First-principles data

B3LYP-D4/C-PCM run on fourth transition state in the aqueous cleavage of the B-N bond of B(NH2)2-NHB(NH2)2 (a cluster model of boron nitride) by HF2⁻, 3 further explicit waters, etchant at 1 mol/L, associative path; at this point: B-N breaks finished: length of the B–N bond to the leaving group = 2.226 angstrom, imaginary frequency magnitude = 214 cm⁻¹